| Compound | Space group | System | experimental value | Functional | Result |
|---|---|---|---|---|---|
| SnSiO4 | Cmmm | - | - | DFT (PBE) | lowest zone-center optical phonon frequency (negative if imaginary) 142.1 cm^-1; direction-averaged optical dielectric constant 4.198 |
| indium antimonide (InSb) | - | +1% (111) biaxial strain | - | PET-OMat-S (machine-learned potential) | lowest zone-center optical phonon frequency (negative if imaginary) 156.0 cm^-1 |
| CdZn$_2$O$_3$ | P6$_3$mc | - | - | DFT (PBEsol) | lowest zone-center optical phonon frequency (negative if imaginary) 28.12 cm^-1 |
| ordered GaTe$_{0.5}$Se$_{0.5}$ | P3m1 | ε$_{biax}$ = +1.6% in the (0001) plane, all other strains zero | - | MACE-MPA-0+D3(BJ) (machine-learned potential) | lowest zone-center optical phonon frequency (negative if imaginary) 23.21 cm^-1 |
| sudburyite (palladium antimonide) | - | +3% (10$\bar{1}$0) biaxial strain | - | DFT (PBE) | lowest zone-center optical phonon frequency (negative if imaginary) 76.45 cm^-1 |
| half-Heusler ZrPtGe | - | at the lattice parameters of TiPtGe | - | AM05 | lowest zone-center optical phonon frequency (negative if imaginary) 211.6 cm^-1 |
| Mg$_2$GeSiO$_6$ | R3 | - | - | SevenNet-0+D3(BJ) (machine-learned potential) | lowest zone-center optical phonon frequency (negative if imaginary) 230.7 cm^-1 |
| Ta$_2$VC$_3$ | P$\bar{6}$ | - | - | vdW-DF-cx | lowest zone-center optical phonon frequency (negative if imaginary) 115.3 cm^-1 |
| InBN2 | P3m1 | - | - | PET-OMAD-S (machine-learned potential) | lowest zone-center optical phonon frequency (negative if imaginary) 190.1 cm^-1 |
| Ge$_{11}$C | P3m1 | - | - | DFT (PBE) | lowest zone-center optical phonon frequency (negative if imaginary) 39.87 cm^-1 |
| CdZn$_2$S$_2$Se | I$\bar{4}$m2 | uniaxially strained by -1% along [100] | - | DFT (PBEsol) | lowest zone-center optical phonon frequency (negative if imaginary) 58.82 cm^-1 |
| Nb$_3$AsP$_2$ | Fdd2 | - | - | PET-OMat-S (machine-learned potential) | lowest zone-center optical phonon frequency (negative if imaginary) 127.1 cm^-1 |
| Cu$_2$InScO$_4$ | P$\bar{3}$m1 | at the lattice parameters of Cu$_2$InAlO$_4$ | - | DFT (PBE) | lowest zone-center optical phonon frequency (negative if imaginary) 32.11 cm^-1 |
| β-tin silicon | I4$_1$/amd | uniaxially strained by +4.5% along [110] | - | SCAN | lowest zone-center optical phonon frequency (negative if imaginary) 114.9 cm^-1 |
| cesium hexafluorogermanate (Cs$_2$GeF$_6$) | Fm$\bar{3}$m | at the lattice parameters of Cs$_2$SiF$_6$ | - | DFT (PBEsol) | lowest zone-center optical phonon frequency (negative if imaginary) 64.29 cm^-1; direction-averaged optical dielectric constant 2.152; polarization-averaged long-wavelength refractive index 1.467; refractive index difference n$_e$ − n$_o$ 0.000 |
| HfZrSi$_2$O$_8$ | I$\bar{4}$m2 | -3% (001) biaxial strain | - | DFT-LDA | lowest zone-center optical phonon frequency (negative if imaginary) 64.64 cm^-1 |
| L12 ScIn$_3$ | - | - | - | SevenNet-l3i5 (machine-learned potential) | lowest zone-center optical phonon frequency (negative if imaginary) 69.92 cm^-1 |
| GaBP$_2$ | P$\bar{4}$m2 | - | - | DFT (PBEsol) | lowest zone-center optical phonon frequency (negative if imaginary) 162.0 cm^-1 |
| Y$_2$In$_3$Al$_2$N$_7$ | R3m | - | - | PET-OMAD-S+D3(BJ) (machine-learned potential) | lowest zone-center optical phonon frequency (negative if imaginary) 60.99 cm^-1 |
| ordered In$_{0.5}$Al$_{1.5}$O$_3$ | R3 | -1% (0001) biaxial strain | - | DFT (PBEsol) | lowest zone-center optical phonon frequency (negative if imaginary) 179.2 cm^-1; direction-averaged optical dielectric constant 3.669; polarization-averaged long-wavelength refractive index 1.916; refractive index difference n$_e$ − n$_o$ -0.019 |
| CuRhO$_2$ | I4$_1$/amd | - | - | revPBE | lowest zone-center optical phonon frequency (negative if imaginary) 44.47 cm^-1 |
| LiNi$_3$Cu$_3$Sn | Amm2 | - | - | SevenNet-0 (machine-learned potential) | lowest zone-center optical phonon frequency (negative if imaginary) 73.66 cm^-1 |
| SnGeSi2O8 | P2/m | - | - | DFT (PBEsol) | lowest zone-center optical phonon frequency (negative if imaginary) 151.3 cm^-1 |
| KF | Fm-3m | +0.8% biaxial strain in the (001) plane | - | r2SCAN meta-GGA | lowest zone-center optical phonon frequency (negative if imaginary) 184.7 cm^-1 |
| titanium monosilicide (TiSi) | Cmmm | +2% strain along [100], no Poisson relaxation | - | DFT-LDA | lowest zone-center optical phonon frequency (negative if imaginary) 139.5 cm^-1 |
| zirconium diselenide (ZrSe$_2$) | P$\bar{3}$m1 | uniaxially strained by -4.5% along [11$\bar{2}$0] | - | PBE+rVV10L | lowest zone-center optical phonon frequency (negative if imaginary) 107.7 cm^-1 |
| 1T-hafnium disulfide | P$\bar{3}$m1 | -3.6% (0001) biaxial strain | unstrained HfS2 (CdI2 type, P-3m1): electronic permittivity 6.2 (in the basal plane, 298 K, infrared reflectance); unstrained HfS2 (P-3m1): refractive index 2.49 | PBE+D3(BJ) | lowest zone-center optical phonon frequency (negative if imaginary) 153.6 cm^-1; direction-averaged optical dielectric constant 10.73; polarization-averaged long-wavelength refractive index 3.276 |
| hexagonal-diamond germanium | P6$_3$/mmc | +3% strain along [11$\bar{2}$0], no Poisson relaxation | - | GFN1-xTB (tight binding) | lowest zone-center optical phonon frequency (negative if imaginary) 51.23 cm^-1 |
| TaMo | Cmmm | +2.25% (100) biaxial strain | - | DFT (PBE) | lowest zone-center optical phonon frequency (negative if imaginary) 160.4 cm^-1 |
| ordered Ge$_{0.2}$Si$_{0.8}$C | I$\bar{4}$m2 | at the lattice parameters of SnSi$_4$C$_5$ | - | DFT (PBE) | lowest zone-center optical phonon frequency (negative if imaginary) 177.8 cm^-1; direction-averaged optical dielectric constant 7.463; polarization-averaged long-wavelength refractive index 2.732 |
| yttrium niobate (YNbO$_4$) | Cmmm | - | - | LAK | lowest zone-center optical phonon frequency (negative if imaginary) -248.9 cm^-1 |
| α-quartz silica | - | +2% (0001) biaxial strain | - | non-SCC DFTB (tight binding) | lowest zone-center optical phonon frequency (negative if imaginary) 96.82 cm^-1 |